First-principles data

formula; space group; theory; result
Sc₂GeN; P6₃/mmc; r2SCAN; "minimum Sc–N interatomic distance 2.23 Å; minimum Sc–Ge interatomic distance 2.86 Å"
Ag₂Rh₂Ca₅; Cmce; r2SCAN; "distance between nearest rhodium atoms 2.60 Å; minimum Ca–Rh interatomic distance 2.98 Å; minimum Ca–Ag interatomic distance 3.13 Å"